[r²SCAN+rVV10] cubic LaNi2 (110) on a trigonal Mg3Nb6O11 (11-20) substrate: shortest distance across = 1.97 Å, interface dipole = -0.468 eV
[r²SCAN+rVV10] tetragonal SrGa4 (101) on a hexagonal Mg (0001) substrate: work of separation = 1.37 J/m², shortest distance across = 2.64 Å, contact potential = 0.695 eV
[r²SCAN+rVV10] Mo (110)/Hf-ended SrHfO3 (010) interface: spacing = 1.90 Å
[r²SCAN+rVV10 with HSE06 band edges] tetragonal CuGaSe2 (101) covered by cubic AlSb (110): valence offset (film less substrate) = 0.462 eV, conduction offset (film less substrate) = 0.653 eV
[r²SCAN] ZrSi/Si (110) interface: interface energy = 1.37 J/m²
[HSE06 with r²SCAN's spin-orbit shift] MoO3/PtTe2 van der Waals heterostructure (remark: unreliable, as it has next to no gap): theoretical lower sheet's gap = 0.646 eV, theoretical upper sheet's gap = 3.04 eV
[r²SCAN+rVV10] Ta (110)/LaOBr (001) interface: spacing = 2.30 Å
[r²SCAN with HSE06 band edges] Hf5Ge3 on Si(110): electron barrier = 0.647 eV, hole barrier = 0.472 eV
[r²SCAN+rVV10 with HSE06 band edges] cubic LaS (100)/cubic CaSe (100) (remark: this method failed a lab check: a barrier's change between two metals on one substrate): electron barrier = 0.451 eV, hole barrier = 2.40 eV
[r²SCAN+rVV10 with HSE06 band edges] tetragonal Ba2ZrO4 (001) covered by tetragonal GeO2 (100): valence offset (film less substrate) = -2.86 eV, conduction offset (film less substrate) = -3.72 eV
[r²SCAN+rVV10] tetragonal ZrO2 (100) on a cubic PbS (110) substrate, fit 2: work of separation = 0.757 J/m², shortest distance across = 2.31 Å, interface dipole = -0.344 eV
[r²SCAN+rVV10 with HSE06 band edges] cubic NdTe (100)/hexagonal MoS2 (0001) (remark: this method failed a lab check: a barrier's change between two metals on one substrate; 4f levels left out): electron barrier = 0.460 eV, hole barrier = 0.987 eV
[r²SCAN+rVV10] bilayer NaInI4O12: work of separation = 0.847 J/m², shear stiffness = 64.3 GPa/nm, gap between the layers' outermost nuclei = 0.580 Å
[r²SCAN+rVV10 with HSE06 band edges] tetragonal Ca4P2O (110) covered by tetragonal PtS (110), fit 3: valence offset (film less substrate) = -0.626 eV, conduction offset (film less substrate) = -1.10 eV
[r²SCAN+rVV10 with HSE06 band edges] tetragonal AgAlTe2 (101) covered by tetragonal InGaSb2 (100) [zincblende (110)]: valence offset (film less substrate) = 0.737 eV
[r²SCAN+rVV10] tetragonal Ta2Ni (101) on a cubic HfO2 (110) substrate (remark: this method failed a lab check: work of separation): work of separation = 2.55 J/m²
[r²SCAN+rVV10] TaN (10-10) (P-6m2) on a tetragonal Ba3In2O6 (001) substrate: shortest distance across = 1.99 Å, interface dipole = 2.85 eV
[r²SCAN+rVV10] P6/mmm LaCu2(10-10) on P4mm BaTiO3(210), fit 2 (remark: this method failed a lab check: work of separation): work of separation = 1.98 J/m²
[HSE06 with spin–orbit coupling] Al0.875Ga0.125P0.5625Sb0.4375/Ge interface, (110) orientation, at the in-plane lattice constant of Cd0.625Mg0.375S: hole barrier from the first layer into the second = -0.896 eV, theoretical first layer's gap = 1.45 eV, theoretical second layer's gap = 0.239 eV
[r²SCAN+rVV10 with HSE06 band edges] cubic TiN (100)/trigonal CaCd2P2 (0001) (remark: this method failed a lab check: a barrier's change between two metals on one substrate): electron barrier = 0.544 eV, hole barrier = 1.07 eV
[r²SCAN+rVV10] tetragonal Ta2Ni (110) on a hexagonal Na3P (10-10) substrate: shortest distance across = 2.52 Å, interface dipole = 2.56 eV
[r²SCAN+rVV10] orthorhombic Gd3GaO6 (110) on a TiO2 (101) (P42/mnm) substrate: work of separation = 1.02 J/m², shortest distance across = 1.94 Å, interface dipole = -1.43 eV
[r²SCAN+rVV10 with HSE06 band edges] MoSi2N4/HfS2 van der Waals heterostructure: electron barrier from the lower sheet into the upper = 1.33 eV
[r²SCAN+rVV10 with HSE06 band edges] cubic CoSi (111)/rhombohedral GaGeTe (0001) (remark: this method failed a lab check: a barrier's change between two metals on one substrate): electron barrier = 0.313 eV, hole barrier = 0.491 eV
[r²SCAN with HSE06 band edges] Ni2Ge on InGaAs2(001) (remark: this method failed a lab check: a barrier's change between two contacts on one III–V crystal; this method failed a lab check: a barrier's change between two nitrides or other such compounds on Si or Ge): electron barrier = 0.144 eV, hole barrier = 0.375 eV
[r²SCAN+rVV10] TaN (10-10) (P-62m) on a tetragonal Ba2CaWO6 (101) substrate: shortest distance across = 2.02 Å, interface dipole = 3.43 eV
[r²SCAN+rVV10 with HSE06 band edges] P6/mmm LaCu2(10-11) on P-31m CaSb2O6(10-12) (remark: this method failed a lab check: a barrier's change between two metals on one substrate): electron barrier = 0.113 eV, hole barrier = 4.69 eV
[r²SCAN+rVV10] tetragonal CaGeN2 (110) on a TiO2 (100) (P42/mnm) substrate: work of separation = 1.25 J/m², shortest distance across = 1.80 Å, interface dipole = -1.31 eV
[r²SCAN+rVV10] Pm-3m YAg(111) on R-3m Bi2GeTe4(0001) (remark: this method failed a lab check: work of separation): work of separation = 2.40 J/m²
[r²SCAN+rVV10] cubic Pt (110) on a tetragonal La2BiO2 (101) substrate, fit 2: work of separation = 2.60 J/m², shortest distance across = 2.19 Å, contact potential = 2.19 eV
[r²SCAN+rVV10] SiC (110) (F-43m) on an orthorhombic GeS (100) substrate: work of separation = 1.86 J/m², shortest distance across = 2.04 Å, interface dipole = 0.0391 eV
[r²SCAN+rVV10] hexagonal Ru (0001) on a monoclinic La2SiO5 (010) substrate (remark: this method failed a lab check: work of separation): work of separation = 1.07 J/m²